Computed values

compound; theory; energy change in the hop [eV]; migration barrier [eV]
Ge making the Si(0)-Si(+3)-O diffusion jump at the (001)-oriented Si/SiO2 boundary subjected to +6.0% strain (structural model A, entry no. 2: 2.33 Å Si-Si bond, 124° Si-O-Si angle); PET-MAD (a learned potential); 1.67; 1.88
B making the Si(0)-Si(+3)-O diffusion jump at the (110)-oriented Si/SiO2 boundary subjected to -1.2% strain (structural model A, entry no. 34: 2.42 Å Si-Si bond, 143° Si-O-Si angle); r²SCAN (VASP, relaxed); 0.237; 1.85
S migration along Si²⁺-O-Si⁴⁺ at the Si(001)/SiO2 interface under +6.0% strain (model B, across site 32, Si-O-Si angle 168°); PET-MAD (a learned potential); 0.464; 2.44